Calculations on LiO4Cl (I-42m) with MS2 yield a mean electron effective mass of 0.66 electron masses. Calculations on PtVS3Te (P3m1) (at the lattice parameters of SnPtS3Te) with r2SCAN+rVV10 yield a mean distance to the nearest neighbour of 2.471 Å and a mean distance from the V site to its 3 nearest neighbours of 2.365 Å. With DFT-PBEsol, we obtain for CaCd3F8 (Pm-3m) a shear modulus (Hill average) of 33.70 GPa, a Young's modulus (Hill average) of 91.21 GPa, a highest zone-centre vibration of the computed cell of 393.9 cm⁻¹, an energy of mixing from CaF2 and CdF2 in the Fm-3m structure of 1.606 meV/atom, a Poisson's ratio (Hill average) of 0.353 and a longitudinal speed of sound in a polycrystal of 5.167 km/s. Calculations on Al3GaN2Sb2 (P3m1) with vdW-DF-cx yield a density of states within about 0.2 eV of the Fermi level of 0.226 states/eV per atom.